With vdW-DF-cx, we obtain for BiNaZn (space group F4̄3m, no. 216) a density of 6.53 g/cm³, an energy above competing phases of 52 meV/atom and a states at Fermi level of 0.06 per eV per atom.
With r2SCAN meta-GGA, we obtain for Au₅BO₄ (space group P2/c, no. 13) a calculated band gap of 0.00 eV.
With r2SCAN+U+rVV10, we obtain for Mn2PtO6 (space group P-31m) a bulk modulus of 78 GPa.
With r2SCAN+rVV10, we obtain for Ag₂Bi₂CaMg (space group P2₁/m, no. 11) a net magnetic moment of 0.00 μB per atom.